DFT results

Crystal & Symmetry & Functional & Calculated band gap [eV] \\
\hline
YbCs₂Cl₄ & No. 139 & HSE06 hybrid DFT & 2.83 \\